La2ZnO2 [I4/mmm, #139] was studied in r²SCAN, where its shear modulus equals 22 GPa and its Young's modulus equals 58 GPa.
Within r²SCAN, Rb3MgAu10 [Cmmm, #65] is found to have a formation energy of -0.23 eV per atom.